Calculations on PtAg₃Cu₄ in Pmm2, No. 25 (under biaxial strain of -0.75% in the (010) plane) with DFT-r2SCAN yield a density of states within about 0.2 eV of the Fermi level of 0.233 states/eV per atom, an energy relative to the unstrained cell of 0.871 meV/atom and a mean in-plane stress, positive in tension of -1.275 GPa.
Calculations on Ca₃Ga₂O₆ in I4/mmm, No. 139 (uniaxial [100] strain of +1%) with SCAN yield an energy relative to the unstrained cell of 0.159 meV/atom and a uniaxial stress, positive in tension of 0.526 GPa.
Calculations on Cr2Ir in Fd-3m with DFT-HSE06 yield a density of states within about 0.2 eV of the Fermi level of 0.473 states/eV per atom.
Calculations on Na₂ZnSnSSe₃ in Cm, No. 8 with DFT-HSE06 yield a calculated band gap of 1.37 eV.
With PBEsol+SOC, we obtain for Cr₄CoRh in F4̄3m, No. 216 a density of states within about 0.2 eV of the Fermi level of 0.871 states/eV per atom.
With PET-OMat-S (machine-learned potential), we obtain for V₂InO₆ in C2/m, No. 12 (remark: without LO-TO splitting) a highest zone-center phonon of 757 cm-1.
Calculations on C₂H₂Cl₄ in P2₁/c, No. 14 (at 1.5 GPa) with rVV10 (remark: without LO-TO splitting) yield a highest zone-center phonon of 3036 cm-1.
Calculations on KBiN₂ in Fd3̄m, No. 227 with DFT-PBEsol yield a density of states within about 0.2 eV of the Fermi level of 0.856 states/eV per atom.